Simulation summary

vanadium aluminum carbide MAX phase, chlorine atom occupying a carbon lattice site, 1-in-8 replacement by GGA-PBEsol => substitution energy 3.13 eV
NiO₂ (nickel dioxide), chlorine atom occupying an oxygen lattice site in a sheet, 1-in-24 replacement by GGA-PBEsol => net spin moment of the cell 1 μB
Ga₅As₃Se₃ (Pmm2, No. 25), tin atom occupying a gallium lattice site (next to 3 As and 1 Se), 1-in-30 replacement by r²SCAN => lattice constant a 3.976 Å, lattice constant b 11.89 Å, lattice constant c 5.672 Å, mean distance from the doped site to its 4 nearest neighbours 2.608 Å, change in volume per atom 1.360 %
MoVPtSe₆, neutral molybdenum-on-selenium antisite defect (next to 2 Mo and 1 Pt) in a sheet, 27-atom host supercell by HSE => density of states within about 0.4 eV of the Fermi level 0.208 states/eV per atom